At the DFT-r2SCAN level, In<sub>3</sub>Hg<sub>2</sub>Li<sub>3</sub>SeS<sub>7</sub> [P1, #1] shows a polycrystalline shear wave velocity of 1.881 km s⁻¹ and a Debye temperature (elastic) of 217.7 K. According to PET-MAD-S 1.6 (machine-learned potential), GaAlSSe<sub>2</sub> [Cc, #9] has a polycrystalline shear wave velocity of 2.374 km s⁻¹ and a Debye temperature (elastic) of 270.1 K.